Simulation summary

* LiLaCu2O5 in P-1: r2SCAN+rVV10 bulk modulus 102 GPa
* iron rhodium fluoride FeRhF₆ in R-3: DFT-r2SCAN bulk modulus 41 GPa
* Al1 In1 O6 Te1 in P4₂nm: DFT-r2SCAN bulk modulus 204 GPa
* vanadium chromium beryllium boride VCrBeB₂ in P4₂/mnm: DFT-r2SCAN bulk modulus 220 GPa
* scandium iridium boride ScIr₃B₂ in P6/mmm, no spin: DFT-r2SCAN bulk modulus 274 GPa
* Heusler YPd₂Pb in Fm-3m: DFT-r2SCAN bulk modulus 106 GPa
* rubidium barium copper oxide RbBaCuO₂ in Cmcm, no spin: DFT-r2SCAN bulk modulus 52 GPa
* thallium gallium telluride TlGaTe₂ in I4/mcm: DFT-r2SCAN bulk modulus 25 GPa
* chromium rhenium ruthenium phosphide CrReRuP in I-4, no spin: DFT-r2SCAN bulk modulus 300 GPa
* intermetallic Sm₃Pd₃Bi₄ in I-43d: DFT-r2SCAN bulk modulus 74 GPa
* Ba1 C1 Cu1 F2 O3 in P6₃/m: r2SCAN+rVV10 bulk modulus 79 GPa
* intermetallic Mn₃Ru in Cmcm: DFT-r2SCAN bulk modulus 126 GPa
* jervisite (NaScSi₂O₆): DFT-r2SCAN bulk modulus 112 GPa
* cesium copper uranium telluride CsCuUTe₃ in Cmcm: r2SCAN+rVV10 bulk modulus 26 GPa
* titanium beryllium arsenide Ti₆BeAs₂ in P-62m: DFT-r2SCAN bulk modulus 142 GPa
* As1 Ge1 Ir2 Sr1 in P4/nmm: DFT-r2SCAN bulk modulus 68 GPa
* Sc3Au4Ga2 in Amm2: DFT-r2SCAN bulk modulus 114 GPa
* platinum boride Pt₃B₂ in P6₃/mmc, no spin: DFT-r2SCAN bulk modulus 249 GPa
* intermetallic Rh₈Hg₃Zn₃Sn₂ in Pm-3m: DFT-r2SCAN bulk modulus 181 GPa
* titanium molybdenum nickel boride TiMoNi₂B₂ in P2₁/m: DFT-r2SCAN bulk modulus 271 GPa
* TlCuSb2Te4 in Cmc21: r2SCAN+rVV10 bulk modulus 26 GPa
* GdRu2AlC in Cmcm: DFT-r2SCAN bulk modulus 160 GPa
* lithium scandium carbide LiSc₃C₄ in Immm: DFT-r2SCAN bulk modulus 138 GPa
* lanthanum cobalt germanide LaCoGe in P4/nmm: DFT-r2SCAN bulk modulus 60 GPa
* Br1 F2 I1 Pb2 in P4mm: r2SCAN+rVV10 bulk modulus 36 GPa
* intermetallic CsSrBi in P4/nmm: r2SCAN+rVV10 bulk modulus 16 GPa
* ruthenium hydride RuH in Fm-3m: DFT-PBE bulk modulus 276 GPa
* B3 H1 Na1 Nb1 in Cmcm: DFT-r2SCAN bulk modulus 56 GPa
* rubidium indium oxide Rb₂In₄O₇ in P-31m: DFT-r2SCAN bulk modulus 100 GPa
* B2 Ba2 Ca1 O6 in C2/m: r2SCAN+rVV10 bulk modulus 92 GPa
* intermetallic RuRh₂Zn₅ in Pnma: r2SCAN+rVV10 bulk modulus 177 GPa
* LaPdZn4Ge2 in P4/mmm: DFT-r2SCAN bulk modulus 88 GPa